Computed values

B3PW91 run on ordered GaInTe2.5Se0.5 (Cm) finished: computed lowest direct band-gap energy E_dir = 1.311 eV
revTPSS run on CuKS (P-6m2) finished: E_f = -0.62 eV/atom
HSE06 run on In7P6Sb (R3m) finished: E_f = -0.29 eV/atom
PBEsol+D3 run on ordered Hg0.25Mg0.75Se0.75Te0.25 (P3m1), -2.4% biaxial strain in the (11-20) plane (remark: doubtful: this method may have relaxed the cell to another structure than the given one) finished: mean atomic volume = 26.9 Å³/atom